Simulation summary

crystal	symmetry	case	theory	calculated smallest direct gap [eV]
HZO (HfZrO4)	Pc	(010) surface, 10.1 Å film	DFT-LDA	3.400